Simulation summary

compound; symmetry; case; functional; remark; result; lab value
K2 Mg1 P2 Sr1; P-4m2; -; PET-MAD-S 1.6 (machine-learned potential); -; "shear modulus (Hill average) 14.27 GPa; Young's modulus (Hill average) 36.48 GPa; elastic constant C11 53.21 GPa; elastic constant C12 14.84 GPa; elastic constant C13 17.24 GPa; elastic constant C33 42.69 GPa"; -
Ag1 Cl6 Na2 Tl1; R3; -; r²SCAN+SOC; -; volume 25 Å³/atom; -
Ga2 Mn1 V1; F-43m; -; PBEsol+DMFT; -; calculated band gap 0.0 eV; -
Al8NP7; P-4m2; at 3 GPa; GFN1-xTB (tight binding); -; volume 20 Å³/atom; -
Mg1 Pb2 Sn1 Te4; P2/m; -; HLE17; -; hole mass (harmonic mean over directions) 0.121 m_e; -
H2 Mg1; Fm-3m; -; r2SCAN; -; energy of formation -0.2 eV/atom; H2 Mg1 (rutile, P42/mnm): formation enthalpy -75.3 kJ/mol
Bi1 In4; P-3m1; uniaxial [1-100] strain of -0.8%; PBEsol; -; lowest optical phonon at the zone centre (negative if imaginary) 19.27 cm⁻¹; -
Co1 Hf1 Zn1; Cmcm; +1.5% strain along [100], no Poisson relaxation; SevenNet-l3i5 (machine-learned potential); without LO-TO splitting; top optical phonon 241 cm-1; -
Ge5 Pb1; P6_3mc; -; HSEsol; -; calculated band gap 0.0 eV; -
B1 In4 P1 Sb4; R3m; -; optB86b-vdW; doubtful: it includes the strain energy of another functional's geometry; energy of formation 0.2 eV/atom; -
γ-Ba4Ta2O9; P6_3/m; -; PBEsol; without LO-TO splitting; top optical phonon 789 cm-1; -
Br6 Ca1 Pb2; R-3m; -; rVV10; -; "elastic constant C13 13.42 GPa; elastic constant C33 21.60 GPa; elastic constant C44 8.24 GPa; Poisson's ratio (Hill average) 0.307"; -